## cubic AgSbO₃ (#204)
r2SCAN results
E_form: -1.05 eV/atom

## rhombohedral Hf₂CoAl₃ (#166)
r2SCAN results
E_form: -0.51 eV/atom

## rhombohedral K₄MgP₂ (#166)
r2SCAN+rVV10 results
E_form: -0.46 eV/atom

## Ac2MgSiO6 (Cmc21)
r2SCAN results
E_form: -3.35 eV/atom

## monoclinic NaCuVF₆ (#7)
r2SCAN results
E_form: -2.75 eV/atom

## InAlF4 (C2221)
PBE results
E_form: -2.86 eV/atom

## cubic U₄Co₇Si₆ (#229)
r2SCAN results
E_form: -0.40 eV/atom

## Er2Mg3Sb4 (P-3m1)
r2SCAN results
E_form: -0.82 eV/atom

## triclinic BaPbSiO₃(SeO₃) (#1)
r2SCAN results
E_form: -2.19 eV/atom

## orthorhombic KMnO₂ (#31)
r2SCAN+rVV10 results
E_form: -2.03 eV/atom

## LiPdAs (P63/mmc)
PBE results
E_form: -0.55 eV/atom

## La2NiZn3 (Cm)
PBE results
E_form: -0.35 eV/atom